DFT results

r2SCAN gives the 9 O atoms (those within 4 Å of the defect) at an O vacancy (charge +2; the missing O was bonded to 2 Ga and 1 Zn; nearest metals Ga at 2.5 Å, Ga at 2.9 Å, Zn at 3.0 Å, Ga at 3.6 Å and In at 3.8 Å) in amorphous InGaZnO4 of low density (4.75 g/cm³) (remark: not checked against measurements; a learned potential made the glass; without the cell's charged background, about 0.2 eV higher per unit of positive charge) a mean O 1s ΔBE (initial state, same atoms, defective minus defect-free) of 0.54 eV.
r2SCAN predicts that Zn migration by the interstitial mechanism in alpha-quartz SiO2 (P3221) (path: the lowest for long-range travel along one line, charge 0) (remark: not checked against measurements) has a migration energy barrier of 0.15 eV.
r²SCAN+rVV10//rev-vdW-DF2 gives HCl adsorbed on Ir(111) precovered with 7.8 Cl per nm² (1.03 nm² cell) (remark: the same calculation in rev-vdW-DF2 missed its lab check on clean surfaces; the search may have missed a lower arrangement of the layer; it binds differently on the clean surface) an adsorption energy difference from the bare surface (positive if weaker) of 0.14 eV.
rev-vdW-DF2 on r²SCAN+rVV10 geometries predicts that the reaction Si-C + H2 → Si-H + H-C of one molecule with one Si-C bond in hydrogenated amorphous silicon-carbon alloy (a-SiC:H) with 42 at.% H (model composition Si₄₀C₄₄H₆₀) (one typical scissile bond (1.88 Å), attack at Si bearing 1 H and 3 C, leaving-group C attached to 2 H and 2 Si at 108°, 111° and 112° to the scissile bond) (remark: barely checked against measurements; the glass is a bond-switching model; other bonds change too; probably about 0.2 eV too low, to judge by coupled cluster on molecules) has a ΔE‡ (relative to the separated gas molecule and glass) of 2.75 eV and an energy barrier relative to the most stable pre-reaction complex at the bond of 2.51 eV.